DFT results

r2SCANh predicts that NbRhO4 [Pbcn] has a calculated band gap Eg of 1.85 eV.

r2SCAN+rVV10 predicts that HgCd2S3 [Cc] has a calculated band gap Eg of 0.89 eV.

HSE06+D3 predicts that HfAg2Cl6 [R-3] has a calculated band gap Eg of 4.55 eV.

Measurements on GaInO3 (C2/m) find a band gap of 3.3 eV (β-Ga2O3 type, approximate). G0W0 with spin-orbit coupling predicts that β-GaInO3 has a calculated band gap Eg of 3.98 eV.

DD-RSH-CAM gives Al3Be3Dy4As9 [P-3m1] (remark: 4f levels left out) a calculated band gap Eg of 0.74 eV.

HSE06 gives Ca3P2O8 [P-1] a calculated band gap Eg of 7.04 eV.

r2SCAN gives Pa2O4F [R-3m] a calculated band gap Eg of 0.00 eV.

HSE06 predicts that MoTaO4 [P-1] has a calculated band gap Eg of 2.47 eV.

r2SCAN predicts that Fe5Ge2As2 [P42/m] has a calculated band gap Eg of 0.00 eV.

r2SCAN gives Hf3SiO8 [I-42m] a calculated band gap Eg of 5.15 eV.

r2SCAN predicts that Ga8Co9Sb2 [I4/mmm] has a calculated band gap Eg of 0.00 eV.

r2SCAN predicts that GaRhNi8 [Cmmm] has a calculated band gap Eg of 0.00 eV.